DFT results

- gaseous WCl5(py)⁻, triplet, anion of: pentachloro(pyridine)tungsten: ωB97X-D3(BJ) largest Cl-W-N angle 180 degrees